Calculated properties

crystal  symmetry  case  method  remark  result
CaAuZn2Si  I4mm  -1.2% uniaxial strain along [100]  PET-OMAD-S (machine-learned potential)  -  strain energy per atom 0.631 meV per atom; uniaxial stress σ (positive in tension) -0.955 GPa
Ta2O5 (tantala)  Pmmn  +1.6% equibiaxial strain in (100)  r²SCAN+rVV10  -  strain energy per atom 8.054 meV per atom; mean in-plane stress σ∥ (positive = tensile) 5.627 GPa
Cd2Zn3S2Se3  Imm2  +1.5% biaxial strain in the (001) plane  r²SCAN  -  strain energy per atom 2.126 meV per atom; mean in-plane stress σ∥ (positive = tensile) 0.948 GPa
Ba3InO  Pm-3m  biaxially strained by +3% in the (001) plane, cell otherwise fixed  SevenNet-l3i5 (machine-learned potential)  -  strain energy per atom 10.38 meV per atom; mean in-plane stress σ∥ (positive = tensile) 1.458 GPa
AgAlO2  P63/mmc  -0.75% biaxial strain in the (11-20) plane  GGA-PBEsol  -  strain energy per atom 1.688 meV per atom; mean in-plane stress σ∥ (positive = tensile) -3.335 GPa
chalcopyrite CuBSe2  I-42d  +1.5% uniaxial strain along [110]  r²SCAN  -  strain energy per atom 1.631 meV per atom; uniaxial stress σ (positive in tension) 2.038 GPa
NiAs-type magnesium selenide  -  +3% equibiaxial strain in (0001)  WC  -  strain energy per atom 15.73 meV per atom; mean in-plane stress σ∥ (positive = tensile) 3.979 GPa
InSiTe3  P-31m  +1.6% equibiaxial strain in (0001)  MACE-MPA-0+D3(BJ) (machine-learned potential)  -  strain energy per atom 4.411 meV per atom; mean in-plane stress σ∥ (positive = tensile) 1.395 GPa
Zn3SSe2  I-4m2  +2.4% biaxial strain in the (001) plane  PET-MAD-S 1.6+D3(BJ) (machine-learned potential)  -  strain energy per atom 6.149 meV per atom; mean in-plane stress σ∥ (positive = tensile) 1.892 GPa
anatase TiO2  I41/amd  -0.8% uniaxial strain along [001]  r²SCAN  -  strain energy per atom 0.277 meV per atom; uniaxial stress σ (positive in tension) -0.977 GPa
HfO2  P42/nmc  +1.2% biaxial strain in the (100) plane  r²SCAN  -  strain energy per atom 2.808 meV per atom; mean in-plane stress σ∥ (positive = tensile) 3.272 GPa
Ag2CdSiSeTe3  Cm  -3.6% equibiaxial strain in (100)  PET-OMat-S (machine-learned potential)  -  strain energy per atom 16.61 meV per atom; mean in-plane stress σ∥ (positive = tensile) -2.321 GPa
ScZrTaO6  P4_2nm  -1.2% equibiaxial strain in (001)  r²SCAN+rVV10  -  strain energy per atom 4.098 meV per atom; mean in-plane stress σ∥ (positive = tensile) -4.580 GPa
WAlO4  C2/m  +0.5% equibiaxial strain in (010)  PET-OMat-S+D3(BJ) (machine-learned potential)  doubtful  strain energy per atom 0.610 meV per atom; mean in-plane stress σ∥ (positive = tensile) 1.913 GPa
Cd3ZnSeTe3  R3m  -1.5% equibiaxial strain in (10-10)  r²SCAN+D3(BJ)-ATM  -  strain energy per atom 3.209 meV per atom; mean in-plane stress σ∥ (positive = tensile) -1.093 GPa
ordered Mg0.5Zn0.5O  P-6m2  uniaxial strain ε = +1.6% along [1-100]  rigid-ion Morse (force field)  -  strain energy per atom 0.538 meV per atom; uniaxial stress σ (positive in tension) 1.027 GPa
scheelite calcium tungstate  -  uniaxial strain ε = -1.5% along [001]  r²SCAN  -  strain energy per atom 1.074 meV per atom; uniaxial stress σ (positive in tension) -1.787 GPa
Al2GeTe  I-42d  +2.25% shear deformation between [100] and [001]  PET-MAD-S 1.6 (machine-learned potential)  -  strain energy per atom 1.706 meV per atom; shear component of the stress tensor 0.932 GPa
MgIn2SnO6  R3  uniaxial strain ε = +0.5% along [1-100]  r²SCAN  -  strain energy per atom 0.199 meV per atom; uniaxial stress σ (positive in tension) 1.065 GPa
Cs2PbBrI3  Immm  biaxially strained by +1.6% in the (001) plane, cell otherwise fixed  SevenNet-l3i5+D3(BJ) (machine-learned potential)  -  strain energy per atom 2.909 meV per atom; mean in-plane stress σ∥ (positive = tensile) 0.558 GPa
wurtzite SiGe  P63mc  +3.6% shear strain between [11-20] and [0001]  Tersoff (force field)  -  strain energy per atom 4.399 meV per atom; shear component of the stress tensor 1.830 GPa
ScAlCO  P6_3mc  uniaxial strain ε = +1.6% along [1-100]  GGA-PBEsol  -  strain energy per atom 2.677 meV per atom; uniaxial stress σ (positive in tension) 4.788 GPa
scheelite-type barium molybdate  I4_1/a  -0.75% equibiaxial strain in (001)  GGA-PBEsol  -  strain energy per atom 0.621 meV per atom; mean in-plane stress σ∥ (positive = tensile) -0.820 GPa
Zn3S2Te  P3m1  biaxially strained by -1.5% in the (0001) plane, cell otherwise fixed  GGA-PBEsol  -  strain energy per atom 6.204 meV per atom; mean in-plane stress σ∥ (positive = tensile) -2.513 GPa
Zn3PI3  Pm  uniaxial strain ε = -1.2% along [100]  r²SCAN  -  strain energy per atom 0.855 meV per atom; uniaxial stress σ (positive in tension) -0.770 GPa
Heusler-type trimanganese silicide  -  uniaxial strain ∥ [001]: -3.6%, transverse dimensions constant  r²SCAN  doubtful  strain energy per atom 18.56 meV per atom; uniaxial stress σ (positive in tension) -15.95 GPa
ordered Sc0.25Al0.75N  Pm  +3% equibiaxial strain in (100)  GGA-PBEsol  -  strain energy per atom 17.86 meV per atom; mean in-plane stress σ∥ (positive = tensile) 7.944 GPa
SiO2 (silica)  P6_322  uniaxial strain ε = +0.8% along [0001]  AM05  -  strain energy per atom 0.653 meV per atom; uniaxial stress σ (positive in tension) 1.722 GPa
monoclinic gallium(III) oxide  -  -1.5% equibiaxial strain in (001)  r²SCAN  -  strain energy per atom 5.396 meV per atom; mean in-plane stress σ∥ (positive = tensile) -5.262 GPa
Y2CrN  R-3m  +3% equibiaxial strain in (0001)  r²SCAN  doubtful  strain energy per atom 19.98 meV per atom
InGa5As6  P31m  -3% uniaxial strain along [11-20]  MACE-MPA-0 (machine-learned potential)  -  strain energy per atom 5.386 meV per atom; uniaxial stress σ (positive in tension) -2.348 GPa
YSc5WO12  P1  +1% equibiaxial strain in (001)  PET-OMAD-S (machine-learned potential)  -  strain energy per atom 2.006 meV per atom; mean in-plane stress σ∥ (positive = tensile) 2.724 GPa